[TM] K2NaI3 (No. 71), neutral Na-site vacancy, 30-atom cell, μi = μi(pure element) (remark: doubtful: it includes the strain energy of another functional's geometry): E_form = 3.70 eV
[r²SCAN+rVV10] ordered PbS0.6Se0.2Te0.2 (No. 44), neutral Se self-interstitial, 30-atom cell, μi = μi(pure element): E_form = 1.20 eV
[vdW-DF] Ba2CN2Br2 (C2/m), neutral Br interstitial, 28-atom cell, from the pure elements (remark: doubtful: it includes the strain energy of another functional's geometry): E_form = 0.04 eV
[HSE06] ordered W0.75Mo0.25C (No. 187), neutral C-site vacancy (next to 3 Mo and 3 W), 32-atom cell, μi = μi(pure element) (remark: doubtful: it includes the strain energy of another functional's geometry): E_form = 2.87 eV